| Formula | Space group | Case | Functional | Remark | net spin moment [μ_B/atom] |
|---|---|---|---|---|---|
| Rb<sub>2</sub>NaMnF<sub>6</sub> | I4/mmm | - | r2SCAN+rVV10 | - | 0.4 |
| BaRuV2O8 | P-3m1 | (10-10)-oriented surface, 14.3 Å slab | r2SCAN+D3(BJ)-ATM | - | 0.2 |
| LiFe<sub>3</sub>C | Pm-3m | - | r2SCAN | - | 1.6 |
| CoPt<sub>2</sub>Ni<sub>3</sub> | Cm | - | HISS | - | 0.9 |
| EuIn<sub>4</sub> (100) surface | C2/m | 11.1 Å film | HSE06 | - | 1.4 |
| CoPt8 | I4/mmm | - | HSE06 | - | 0.5 |
| CoZnSn (010) surface | Ama2 | 8.1 Å film | r2SCAN | - | 0.4 |
| rutile vanadium(IV) oxide (110) surface | P4<sub>2</sub>/mnm | 12.8 Å film | rMS-RPBEl | - | 0.3 |
| Ag<sub>2</sub>Cu<sub>3</sub>F<sub>8</sub> (110) surface | C2/m | 5.1 Å film | HSE06 | - | 0.2 |
| FePd<sub>2</sub>Cu | - | (100) slab, about 8 Å thick ({110} on the underlying tetragonal axes), with Ag for the outermost Cu | HSE06 | doubtful: the cells may be in different spin or electronic states, so their differences needn't come from the stated change | 1.0 |
| Zr5RuCo4 | P4/mmm | (110) surface, 9.0 Å film | HSEsol | - | 0.3 |
| FeCoNi | - | (001) slab, about 11 Å thick (on the ordered crystal's own axes), with Cu for the outermost Fe | HISS | - | 1.6 |